First-principles data

Compound	Symmetry	Case	Theory	Remark	Result
orthorhombic BaZnHgGa2	Imm2, No. 44	-	HSE06	-	lowest optical phonon at the zone centre (negative if imaginary) 55.03 cm⁻¹
rhombohedral MnO	R-3m, No. 166	-2.4% biaxial strain parallel to (0001)	PBEsol	doubtful	strain normal to the (0001) plane 2.833 %
monoclinic Sn2Ta2O7	C2/m, No. 12	+3% biaxial strain parallel to (001)	PBEsol	-	mean electron mass 1.05 electron masses
Sn5SSe3Te	R3m	-	CHGNet 0.3.0 (machine-learned potential)	-	volume 28.2 Å³ per atom
tetragonal Ni2CuAl4	I4/mmm, No. 139	-	PET-OMat-S (machine-learned potential)	-	energy of formation -0.20 eV per atom
trigonal CdZnSe2	P3m1, No. 156	-	PBEsol+D3	-	volume 24.9 Å³ per atom
Na4Y2ScInSe8	C2/m	-	PBEsol	-	calculated band gap 0.44 eV
BaLaN	P4/nmm	-	r2SCAN	-	calculated band gap 0.00 eV
orthorhombic Rb4ZrTiAs4	I222, No. 23	-	HSE06	-	elastic Debye temperature 155.0 K
monoclinic Fe3Pd2Ni	C2/m, No. 12	at 9 GPa	HSE12s	-	calculated band gap 0.00 eV
cubic CSe2	Pa-3, No. 205	-	HSE06	-	mean electron mass 1.63 electron masses
rhombohedral La2FeRhO6	R-3, No. 148	-	PBEsol+DMFT	-	largest lasting moment of a d shell in the paramagnet 4.621 μB; largest instantaneous moment of a d shell 4.661 μB
MnGaO3	P63/mmc	-	r2SCAN	-	lattice constant a 3.207 Å; lattice constant c 11.73 Å; density 5.485 g/cm³; mean distance to the nearest neighbour 1.956 Å
monoclinic Ta8Nb2Pd	C2/m, No. 12	-	r2SCAN	-	volume 17.7 Å³ per atom
tetragonal LaFeSi3	I4mm, No. 107	-	MACE-MPA-0 (machine-learned potential)	-	elastic constant C44 72.84 GPa; Poisson's ratio (Hill average) 0.289; longitudinal speed of sound in a polycrystal 6.420 km/s; transverse speed of sound in a polycrystal 3.497 km/s; elastic Debye temperature 451.1 K
Hf2Nb2CN	P3m1	-	OFR2	-	volume 14.6 Å³ per atom
tetragonal Bi2VAsO8	I-4, No. 82	-	r2SCAN	-	calculated smallest direct gap 2.715 eV
triclinic Na3Cu3As2Se2S6	P1, No. 1	-	PBEsol	-	density 3.612 g/cm³; mean distance to the nearest neighbour 2.340 Å; lattice constant a 6.373 Å; lattice constant b 6.387 Å; lattice constant c 8.592 Å; mean distance from the As site to its 4 nearest neighbours 2.263 Å
hexagonal FeGa6Ge2	P-62m, No. 189	-	HSE06	without LO-TO splitting	top optical phonon 257 cm⁻¹
tetragonal FeCo4In5	P4/mmm, No. 123	-	SevenNet-l3i5 (machine-learned potential)	-	energy of formation 0.15 eV per atom
rhombohedral Mg3In2O6	R3m, No. 160	-	HSEsol	-	calculated band gap 2.89 eV
monoclinic MgV2P2O10	C2/m, No. 12	uniaxial strain ∥ [010]: -1%	HSE06	-	lattice constant a 8.887 Å; lattice constant b 6.298 Å; lattice constant c 6.339 Å; density 3.320 g/cm³; mean distance to the nearest neighbour 1.579 Å; shortest distance from V to its first shell of neighbours 1.596 Å
cubic CrCu3	Pm-3m, No. 221	-	PBEsol+DMFT	not the ground state	largest lasting moment of a d shell in the paramagnet 4.205 μB; largest instantaneous moment of a d shell 4.304 μB
triclinic C14H8Fe2N6O4S4	P-1, No. 2	-	SCAN	-	calculated band gap 1.76 eV